DFT results

Crystal; Symmetry; Case; Theory; Mean atomic volume [Å³ per atom]
BeCu2PbSe4; Fmm2; -; PBEsol; 21.8
tetragonal Sr4PbS5; I4/mmm; -; PBEsol; 26.5
CrAl; Fd-3m; +1.5% biaxial strain in the (110) plane; PBEsol; 12.9
LiCuSO4; I-4; -; PBEsol; 12.0
cubic Fe7Co; Fm-3m; -; HSE12s; 13.4
monoclinic W3CrO12; Cm; pressurized to 20 GPa; rev-vdW-DF2; 12.3
NaLiSn4Cl10; I422; at 6 GPa; r2SCAN; 21.7
monoclinic Ag2PdSn; P21/m; -; PET-OMAD-S (machine-learned potential); 17.2
tetragonal CI4; I-42m; -; PET-OMat-S+D3(BJ) (machine-learned potential); 36.0
Zr2NbRh2; Immm; -; PBEsol; 18.4
Ag2CdHg3Ga2S8; P1; at 8 GPa; PET-OMAD-S (machine-learned potential); 20.1
TaMo3Se6Te2; P3m1; -; rev-vdW-DF2; 22.0